| Crystal | Theory | Remark | Stacking fault energy [J/m²] |
|---|---|---|---|
| the extrinsic stacking fault on (1 1 1) with displacement vector 1/6[1 1 -2] on each of two planes in fcc Rh | RPBE | not checked against measurements | 0.186 |
| superlattice extrinsic stacking fault on (1 1 1) with displacement vector 1/3[-1 -1 2] on each of two planes in L12 Al3Li | RPBE | not checked against measurements | 0.088 |
| intrinsic stacking fault on (1 1 1) with displacement vector 1/6[1 1 -2] in fcc Cu | DFT (r2SCAN) | not checked against measurements | 0.051 |
| stacking fault on (1 1 0) with displacement vector 1/4[1 -1 1] in C11b MoSi2 | DFT (r2SCAN) | not checked against measurements | 0.326 |
| the intrinsic stacking fault on (1 1 1) with displacement vector 1/6[1 1 -2] in fcc Al | DFT (PBEsol) | not checked against measurements | 0.122 |